DFT results

Formula  System  Method  Remark  Vertical electron affinity EA_v [eV]  Vertical detachment energy (VDE) of the anion [eV]
gaseous SnBr2I  name: dibromoiodotin  B2GP-PLYP-D3(BJ)//ωB97X-D3(BJ)  not checked against measurements; probably a little low, as the bonds to iodine come out too short  3.24  4.24